Calculated properties

We ran hybrid DFT (HSE06) on N at the Se position (N_Se) in tetragonal In2GeSe (I-42d, #122) and found that its transition level above valence band (0/-1) is 0.04 eV and its transition level below conduction band (0/-1) is 0.45 eV.

When a random alloy of Sb1.25Cr0.75S3 (P1) is calculated with r²SCAN+rVV10 (remark: The cell didn't keep the structure that is given, since its atoms moved up to 1.1 Å from their sites, so its values are those of a distorted form), the volume is 22.2 Å³ per atom.

We ran hybrid DFT (HSE06) on an Al–La defect pair (Al_Zr–La_Zr) in monoclinic HfZrO4 (HZO) (Pc, #7) (chemically ordered alloy) (remark: the host may rearrange around Al_Zr–La_Zr(0); the host may rearrange around Al_Zr(+1); the host may rearrange around La_Zr(+2)) and found that its binding energy (positive if they attract) (Fermi level at the host's own trapped hole's level) is 1.09 eV.

We ran HSE06 on a learned potential's paths on Pd interstitial migration in tetragonal palladium sulfide (ion charge: 2, path: the easiest) and found that its migration barrier is 0.70 eV.